Computed values

Q: What does r2SCAN give for Ti3MnPd2Al3 (space group P-62m)?
A: The occupation n_3d per Ti atom is 2.9, the band center ε_3d − E_F of occupied Ti states is -1.97 eV, the occupation n_3d per Mn atom is 6.0, the band center ε_3d − E_F of occupied Mn states is -1.91 eV, the occupation n_4d per Pd atom is 9.3 and the band center ε_4d − E_F of occupied Pd states is -4.10 eV.

Q: What does r2SCAN give for Sr6GaN5 (space group P63/mcm)?
A: The occupation n_4s per Ga atom is 0.9, the occupied Ga 4s band centre relative to the VBM is -7.36 eV, the occupation n_4p per Ga atom is 1.2, the occupied Ga 4p band centre relative to the VBM is -2.48 eV, the occupation n_2p per N atom is 4.7 and the occupied N 2p band centre relative to the VBM is -1.08 eV.

Q: What does r²SCAN+rVV10 give for AuNiTe₂ (space group R-3m)?
A: The occupation n_3d per Ni atom is 8.8, the band center ε_3d − E_F of occupied Ni states is -2.69 eV, the occupation n_5d per Au atom is 9.7, the band center ε_5d − E_F of occupied Au states is -3.66 eV, the occupation n_5s per Te atom is 1.8 and the band center ε_5s − E_F of occupied Te states is -11.98 eV.

Task: estimate the r2SCAN result for Sn₂InPt₂RuY₃ (space group Amm2).
Answer: occupation n_5s per In atom 1.1, band center ε_5s − E_F of occupied In states -5.91 eV, occupation n_5p per In atom 2.2, band center ε_5p − E_F of occupied In states -2.50 eV, occupation n_5s per Sn atom 1.3 and band center ε_5s − E_F of occupied Sn states -7.83 eV